Computed values

transition-state theory on r2SCAN+rVV10 run on isolated gold adatom on the (110) surface of tantalum subjected to 3% tensile biaxial strain (remark: not checked against measurements; the program warned about an electronic state) finished: rate per path of hopping in the easiest direction (25 °C) = 73000 s⁻¹, rate per path of hopping in the easiest direction (100 °C) = 1.8e+06 s⁻¹, rate per path of hopping in the easiest direction (250 °C) = 7.1e+07 s⁻¹, rate per path of hopping in the easiest direction (400 °C) = 5.4e+08 s⁻¹
rev-vdW-DF2//r2SCAN+rVV10 run on crystalline Cu2O (Pn-3m), etch reaction 1/2 Cu2O(s) + HCl(g) + 2 NH3(g) → CuCl(NH3)2(g) + 0.5 H2O(g) (remark: only r2SCAN+rVV10 has a lab check's verdict) finished: overall reaction energy per atom removed = -0.51 eV